{"compound": "Cu10S13Te4", "space_group": "Cm, No. 8", "system": "Cl incorporated on the S sublattice (Cl(S)), site 4b, x/a = 0.37, y/b = 0.37, z/c = 0.52", "method": "HSE", "remark": "further charges may be stable", "acceptor ionization energy (0/-) [eV]": 0.82, "(0/-) thermodynamic transition level below the conduction band edge [eV]": 0.43}